DFT results

Formula & System & Theory & Remark & Shift in adsorption energy vs. the clean surface (positive if weaker) [eV] \\
\hline
NH3 adsorbed on Rh(111) precovered with 1.9 (EtCp) per nm² & 1.57 nm² cell & RPBE//rev-vdW-DF2 & the same calculation in rev-vdW-DF2 missed its lab check on clean surfaces; the clean surface's cell may differ in width & 0.55 \\
H adatom on Ru(0001) already carrying 10.1 O atoms/nm² & 1.59 nm² of surface per periodic cell & rev-vdW-DF2 & this method missed its lab check on clean surfaces; the clean surface's cell may differ in width & 0.30 \\
MoF6 adsorbed on Mo(110) precovered with 10.7 H per nm² & 1.12 nm² cell & rev-vdW-DF2 & this method missed its lab check on clean surfaces; a bond is so stretched that an adsorbate may be little more than its pieces; an adsorbed state may be short-lived; a ligand has nearly left the adsorbed molecule; it binds differently on the clean surface & 0.43 \\
Al(CH$_{3}$)$_{3}$ adsorbed on (110)-oriented, Al/Ni-terminated NiAl after prior adsorption of 8.5 CO per nm² & 0.94 nm² of surface per periodic cell & r2SCAN+rVV10//rev-vdW-DF2 & the same calculation in rev-vdW-DF2 missed its lab check on clean surfaces; it may split as it lands; it binds differently on the clean surface & 0.66 \\
H$_{2}$O adsorbed on silicon-terminated CoSi$_{2}$(111) after deposition of 16.1 at./nm² of silicon & 1.12 nm² of surface per periodic cell & RPBE//rev-vdW-DF2 & the same calculation in rev-vdW-DF2 missed its lab check on clean surfaces; it binds differently on the clean surface & 0.07 \\
H2 adsorbed on Ir(111) precovered with 1.2 (EtCp) per nm² & 1.61 nm² cell & optB88-vdW//rev-vdW-DF2 & the same calculation in rev-vdW-DF2 missed its lab check on clean surfaces; the clean surface's cell may differ in width & -0.05 \\
CuCl on the Al-terminated CuAl$_{2}$(001) slab (θ phase, initial Cl adatom density 5.5 per nm²) & 1.46 nm² of surface per periodic cell & RPBE//rev-vdW-DF2 & the same calculation in rev-vdW-DF2 missed its lab check on clean surfaces; the layer rearranges into a higher form than its reference, and a lower one may exist; an adsorbed state may be short-lived & 0.88 \\
SiH2I adsorbed on Ni/Si-terminated NiSi(111) precovered with 1.9 (Cp) per nm² & 1.54 nm² cell & rev-vdW-DF2 & this method missed its lab check on clean surfaces; the clean surface's cell may differ in width & -0.07 \\
SiH3N(CH3)2 adsorbed on Ni-terminated δ-Ni2Si(100) (axes b < a < c) precovered with 1.3 iPr-amd per nm² & 1.57 nm² cell, iPr-amd: N,N'-diisopropylacetamidinate & rev-vdW-DF2 & this method missed its lab check on clean surfaces; the surface itself rearranges; the layer rearranges into a higher form than its reference, and a lower one may exist; an adsorbed state may be short-lived; it may split as it lands; the clean surface's cell may differ in width & 0.57 \\
TiBr$_{4}$ adsorbed on Si-terminated C54 TiSi$_{2}$(111) with 8.8 × 10¹⁴ atoms/cm² of predeposited Si & 1.36 nm² of surface per periodic cell & rev-vdW-DF2 & this method missed its lab check on clean surfaces; an adsorbed state may be short-lived & 0.32 \\
AlH3(N(CH3)3) adsorbed on Al/Sc-terminated Al3Sc(111) precovered with 16.4 Al per nm² & 1.16 nm² of surface per periodic cell & optB88-vdW//rev-vdW-DF2 & the same calculation in rev-vdW-DF2 missed its lab check on clean surfaces; the surface itself rearranges; an adsorbed state may be short-lived; it may split as it lands & 0.19 \\